DFT results

Crystal	Symmetry	Functional	Result
LaCd<sub>3</sub>Bi<sub>3</sub> intermetallic	R-3	r2SCAN	mean atomic volume 32.4 Å^3/atom
NaFeS2	Cm	r2SCAN	ΔH<sub>f</sub> -0.87 eV/atom
YRu3Ga2	P6/mmm	r2SCAN	magnetization M 0.41 μ_B/atom
ordered NbSe<sub>1.5</sub>S<sub>0.5</sub>	R3m	optB86b-vdW	density 5.95 g cm⁻³; total density of states (TDOS) at E<sub>F</sub> 0.988 per eV per atom